| crystal | case | theory | remark | ΔΔE_ads vs. clean surface (positive = weaker binding) [eV] |
|---|---|---|---|---|
| (CH3)3CNH2 on Mo(110) precovered with 1.7 ethylbenzene molecules per nm² | 1.75 nm² cell, PhEt: ethylbenzene | rev-vdW-DF2 | this method missed its lab check on clean surfaces; the search may have missed a lower arrangement of the layer; the clean surface's cell may differ in width | 0.21 |